At the HSE06 on r2SCAN geometries level, an O atom (bonded to 3 Ga; 3.27 Å from the defect) at an O vacancy holding two H (charge +2; as one H on metal and a hydroxyl; the missing O was bonded to 2 Ga and 2 Zn; nearest metals Ga at 1.9 Å, Zn at 1.9 Å, Ga at 2.4 Å, Zn at 2.5 Å and Zn at 3.3 Å) in amorphous gallium zinc oxide with an atomic Ga:Zn ratio of 2:1 (remark: such values missed their lab check; a learned potential made the glass) shows an oxygen-17 quadrupolar coupling C_Q of 5.18 MHz.
According to rev-vdW-DF2, an ordered monolayer of the alcohol C10H5F17O (R-OH → RO* + H*, R = 1H,1H,2H,2H-perfluorodecyl, H* on a surface anion) on bare hexagonal La2O3(0001) (2.49 molecules per nm², 1 per cell) (remark: this kind of calculation missed its lab check; includes a rearrangement of the surface) has a height of the monolayer's topmost atom above that of the uncoated surface, excluding hydrogen atoms of 12.0 Å.
At the optB88-vdW on rev-vdW-DF2 geometries level, an ordered monolayer of the sulfonic acid C4H10O3S (R-SO3H → RSO3* + ½ H2, R = butyl) on unmodified copper (100) (5.26 molecules per nm², 2 per cell) (remark: not checked against measurements) shows a reaction energy per molecule relative to the uncoated surface and gas-phase molecules (negative = favorable) of -1.77 eV.
According to r2SCAN with HSE06 band edges, W on the Zr site in ordered Hf0.5Zr0.5O2 (Cmmm, #65) (remark: spin-orbit coupling matters here, and is left out; less sure for a partly filled d or f shell; a charge may not be stable; the carriers may be the host's own; the host's gap may be too narrow) has a (-/3-) charge transition level above the VBM of 5.04 eV and a (-/3-) charge transition level below the CBM of 0.26 eV.
At the DFT-r2SCAN level, an O atom (bonded to 2 In and 1 Ga; 3.33 Å from the defect) at an O vacancy (charge 0; the missing O was bonded to 2 In and 1 Ga; nearest metals In at 1.7 Å, Ga at 1.8 Å, In at 2.6 Å, Zn at 3.7 Å and Ga at 3.8 Å) in amorphous multicomponent oxide with In, Ga and Zn cations in a mole ratio of 10:1:1 (remark: not checked against measurements; a learned potential made the glass; with the core hole its sign may differ) shows an initial-state contribution to the O 1s binding energy shift from the average over O atoms in the defect-free film of 0.19 eV and an O 1s binding energy shift in the initial-state approximation, relative to the same atom without the defect of 0.11 eV.
According to r2SCAN on HSE06 geometries, vanadium on the Ti site in anatase (titania) (charge +2, spin 1/2, about C1 symmetry, nucleus: Ti with 6 O at 1.84 to 2.07 Å, 2.07 Å from the atom with the most spin) (remark: hardly checked against measurements for such a metal; a lower, rearranged state exists; in a test radical the isotropic part was over 25% off the all-electron value) has an A_iso(⁴⁷Ti) of 4.81 MHz and an axial component of the ⁴⁷Ti hyperfine tensor, (A∥ − a_iso)/2 of -0.22 MHz.
According to r2SCAN-D4/SMD//B3LYP-D4 with no outer waters, the aqueous conversion of [La(SO4)(H2O)8]⁺ (capped square antiprismatic, singlet, ligand bound by 1 sulfuryl O) to [La(SO4)(H2O)7]⁺ (square antiprismatic, singlet, ligand bound by 1 sulfuryl O) (balanced by liquid water; ligand, in any protonation state: sulfate) (remark: not checked against measurements) has a standard Gibbs free energy change at 25 °C of -3.8 kJ mol⁻¹.
At the harmonic transition-state theory on rev-vdW-DF2 level, the formation of C* and F* from surface-bound CF on the (0001) facet of Ru with preadsorbed O at an areal density of 3.9 nm⁻² (1.02 nm² cell) (remark: this method missed its lab check on clean surfaces' barriers) shows a base-10 logarithm of the forward reaction rate constant in s⁻¹ at 200 °C of 1.0, a base-10 logarithm of the forward reaction rate constant in s⁻¹ at 300 °C of 3.1, a base-10 logarithm of the forward reaction rate constant in s⁻¹ at 400 °C of 4.6 and a log10 of the reverse rate coefficient in s⁻¹ per surface site at 300 °C, for unit coverages of the reacting species of 1.8.
At the DFT-HSE06 level, the Zn interstitial in luzonite-type Ga0.75Al0.25As (an ordered alloy) shows a closest zinc–arsenic distance, charge state +2 of 2.49 Å.
According to HSE06-D3(BJ)//r2SCAN+rVV10, the reaction In-O-H* + SiMe3(NMe2) → In-O-SiMe3* + HNMe2 (next cycle's ligand exchange; following O-H* + InMe3 → O-InMe2* + CH4 and then O-InMe2* + H2O → O-InMe(OH)* + CH4 and then O-InMe(OH)* + H2O → O-In(OH)2* + CH4; the grafted In is bonded to one O and one OH of the surface) on α-cristobalite SiO2(101) surface with 4.9 single silanol groups/nm² (1.63 nm² cell) (remark: r2SCAN+rVV10 missed its lab check on barriers; a higher saddle may lie on the way; a lower path may exist; the saddle covers only a later part of the step; the saddle covers only part of the step; the starting surface has a lower form) has an Ea,rev (from adsorbed products) of 1.51 eV.
At the DFT-HSE06 level, Nb on the Si site in beta-trisilicon tetranitride (P6_3/m, #176) (charge -1, spin 1, about Cs symmetry, nucleus: Si with 4 N at 1.67 to 1.73 Å, 3.18 Å from the atom with the most spin) shows a Voronoi spin population of the atom of 0.010 electrons, a spin-up minus spin-down s occupation in the atom's PAW sphere of 0.004 electrons, a net p-electron spin within the atom's projector augmented-wave sphere of 0.006 electrons and a d contribution to the site's PAW-sphere spin magnetisation of 0.002 electrons.
At the r2SCAN+rVV10 level, the band of the antisymmetric N-C stretch of CH3 bonded to N (mixed with the rock of CH3 bonded to N; the lower in wavenumber of 2 such; one mode per cell) at the reacting site after the step SiMe2(NMe2)2 → SiMe2(NMe2)* + NMe2* on (-111)-oriented monoclinic HfO2 with a bare surface (1.3 nm² cell) (remark: such values missed their lab check in r2SCAN+rVV10; the product may have lower forms) shows a harmonic normal-mode frequency of 1049 1/cm and a harmonic band position after H → D exchange of 827 1/cm.